Calculated properties

With DFT (r2SCAN), we obtain for rhombohedral Mn₄Co₁₁Ga₅ (R-3m, rhombohedral) a volume of 11.6 Å³ per atom.
With DFT (r2SCAN), we obtain for trigonal Sr₂ZnCoO₂Se₂ (P3m1, trigonal) a volume of 20.4 Å³ per atom.
Calculations on tetragonal Ce₂Ni₂In (P4/mbm, tetragonal) with DFT (r2SCAN) yield a volume of 20.3 Å³ per atom.
With DFT (r2SCAN), we obtain for Ba2SrTcO6 (P21/c) a volume of 15.6 Å³ per atom.